Within r2SCAN ΔSCF on HSE06 geometries, an O atom (bonded to 2 Si at 1.70 to 1.73 Å and 1 Zr at 2.31 Å; 3.8 Å from the defect's centre; 0.2 Å into the amorphous ZrO2 from the interface) at an O vacancy (charge +2; 3.1 Å into the amorphous SiO2 from the interface) in a stack of amorphous ZrO2 on amorphous SiO2 (remark: atoms' shifts narrowly missed their lab check; one small model of the interface) is found to have an O 1s core-level shift with respect to the mean binding energy in the interior of a-ZrO₂ without the defect of 2.67 eV. Within PBEsol ΔSCF on HSE06 geometries, an O atom (bonded to 2 Si at 1.62 to 1.63 Å with an angle of 143°; 5.2 Å from the defect's centre; 4.5 Å into the amorphous SiO2 from the other interface) at an O vacancy (charge 0; 4.6 Å into the amorphous SiO2 from the interface) in a stack of orthorhombic Hf0.5Zr0.5O2(100) on amorphous SiO2 (remark: atoms' shifts narrowly missed their lab check; one small model of the interface; the alloy is an ordered stand-in) is found to have a defect-induced shift in the O 1s binding energy of the same atom of -0.03 eV, an O 1s binding-energy shift excluding final-state screening, vs. the same atom with no defect of -0.06 eV and a ΔE_B^final(O 1s), screening term only, vs. the same atom without the defect of 0.03 eV.